DFT results

| formula | case | method | remark | result |
|---|---|---|---|---|
| a free-standing (010) film of 6 cation layers cut from monoclinic (P21/c) HfO2 | with 1 NH3 taken up on each face per 26 Å² cell | r2SCAN+rVV10 | not checked against measurements; sensitive to the arrangement of H | absolute vacuum-level difference between the two surfaces 0.01 eV; shift in bulk-based ionization potential from the bare-slab value (averaged over both surfaces) -1.61 eV |
| In(CH3)3 adsorbed on the clean GaN(10-10) surface | intact molecule, surface coverage 1.01 nm^-2 | r2SCAN+rVV10 | at best metastable, as a reacted form is lower in r2SCAN+rVV10 | deformation energy of the substrate 0.20 eV; adsorbate preparation energy 0.40 eV; interaction energy between the deformed adsorbate and the deformed surface -2.42 eV; non-local dispersion part of the adsorption energy -0.50 eV |